Computed values

We ran DFT (r2SCAN) on Y6PtAs2S3 [C2/m] and found that its Y 4d projected DOS at the Fermi level (states/eV per Y atom) is 0.77, its Pt 5d projected DOS at the Fermi level (states/eV per Pt atom) is 0.12, its As 4s projected DOS at the Fermi level (states/eV per As atom) is 0.004, its As 4p projected DOS at the Fermi level (states/eV per As atom) is 0.092 and its S 3p projected DOS at the Fermi level (states/eV per S atom) is 0.069.

We ran DFT (r2SCAN) on Ca4AgSnN2 [Amm2] (remark: metallic, and in good metals electrons carry most of the heat) and found that its K/G is 1.72, its P-wave velocity VP is 4.77 km/s, its sound velocity vT (shear mode) is 2.73 km/s, its average sound velocity is 3.03 km/s, its Debye temp. is 326 K and its minimum lattice thermal conductivity κ_min is 0.74 W/(m·K).

We ran r2SCAN+rVV10 on BiAlS [C2/m] and found that its wavelength of the dip in R(λ) is 430 nm and its reflectivity at the dip wavelength is 27 %.

When Sr2AgBiS4 [P2/m] is calculated with r2SCAN+rVV10, the enthalpy of formation is -1.34 eV atom⁻¹.